DFT results

| compound | space group | case | method | remark | surface energy per unit area [J m⁻²] |
|---|---|---|---|---|---|
| HfCoP | Pnma | (112) surface, no spin | r²SCAN+rVV10 | - | 2.52 |
| Ir2B (iridium boride) | P21/m | (001) slab | DFT-r2SCAN | - | 2.50 |
| Ba-Ir-Bi compound BaIr4Bi12 | Im-3 | (301) slab | DFT-r2SCAN | - | 0.77 |
| orthorhombic PbCsBr3 (101) | - | - | r²SCAN+rVV10 | - | 0.24 |
| Co2Au3Al3 | P4/mmm | (001) surface | DFT-r2SCAN | - | 1.02 |
| Cs5RbPtTe2 (cesium rubidium platinum telluride) | Pnma | (310) slab | r²SCAN+rVV10 | perhaps lowered by a distortion | 0.28 |
| Ge2Si | I4/mmm | (105) surface | DFT-r2SCAN | - | 1.06 |
| Y3Ni11 | Fm-3m | (111) surface | DFT-r2SCAN | - | 1.46 |
| Pt2GaSi | P21/m | (011) surface | DFT-r2SCAN | - | 1.31 |
| Zn3La3As3N2 (101) | P21/m | - | r²SCAN+rVV10 | - | 0.65 |
| Mo3TeS5 | Cmc21 | (001) surface | r²SCAN+rVV10 | - | 0.20 |
| CaY4W2O12 (calcium yttrium tungsten oxide) | C2/m | (310) slab | DFT-r2SCAN | - | 1.30 |
| Heusler AlMnIr2 (100) | Fm-3m | - | DFT-r2SCAN | - | 2.81 |
| Pt3InN (platinum indium nitride) | Pm-3m | (110) slab | DFT-r2SCAN | perhaps lowered by a distortion | 0.27 |
| LuCuThS4 (lutetium copper thorium sulfide) | P4122 | (110) slab | DFT-r2SCAN | - | 0.54 |
| Sn2Zn2AsP3 (30-1) | C2 | - | DFT-r2SCAN | - | 0.82 |
| BaNd4Os5Si15 (barium neodymium osmium silicide) | I4 | (130) slab | DFT-r2SCAN | - | 1.39 |
| Tl2MgO4 (thallium magnesium oxide) | Fd-3m | (210) slab | DFT-r2SCAN | - | 0.92 |
| antiperovskite Ca3SbN (210) | - | - | r²SCAN+rVV10 | - | 1.25 |
| V6GeSi (211) | Pm-3 | - | DFT-r2SCAN | - | 2.37 |
| Zr4TiGe3 (zirconium titanium germanide) | I4/mcm | (321) slab | DFT-r2SCAN | - | 1.83 |
| La3AsSe3 (12-32) | R3c | - | r²SCAN+rVV10 | - | 0.99 |
| BaCa4S5 (barium calcium sulfide) | I4/mmm | (001) slab | DFT-r2SCAN | - | 0.35 |
| Ti2BN (01-15) | R-3m | - | DFT-r2SCAN | - | 2.62 |
| TlNbO3 (thallium niobium oxide) | Amm2 | (100) slab | DFT-r2SCAN | - | 0.58 |
| Rb3Sc8S12 | C2/m | (001) surface | r²SCAN+rVV10 | - | 0.54 |
| Pb4CuV3O12 | P-3 | (11-20) surface | DFT-r2SCAN | may be polar | 0.51 |
| Ir2SiS3 | Pc | (20-1) surface | r²SCAN+rVV10 | - | 1.50 |
| Pd-Pt-In-Al compound Pd7PtIn2Al2 | Pm | (101) slab | r²SCAN+rVV10 | - | 1.78 |
| NiCu2Be2 | I4/mmm | (107) surface, no spin | DFT-r2SCAN | - | 2.16 |
| cubic NiP2 | Pa-3 | (201) surface, no spin | DFT-r2SCAN | - | 1.50 |
| Rh-Al compound RhAl2 | Fm-3m | (110) slab | DFT-r2SCAN | - | 1.47 |